Simulation summary

Task: estimate the HSE result for a hafnium vacancy (V_{Hf}) in monoclinic hafnium(IV) oxide (spin magnetic moments of 1 and 0 μB in charge states -3 and -4, respectively) (remark: one charge is never the lowest (negative U); the host also self-traps holes; such energies were too low in their lab check).
Answer: vertical transition energy for radiative hole capture, initial charge state -4 0.65 eV and Franck-Condon photoionization energy for hole release from charge -3 3.57 eV